Calculated properties

HfNbNiP [P21/m]; DFT (r2SCAN); shear modulus: 108 GPa; Young's modulus: 274 GPa; Poisson ratio: 0.27; density: 9.83 g/cm³; hydrostatic bulk modulus: 197 GPa; universal anisotropy index: 0.26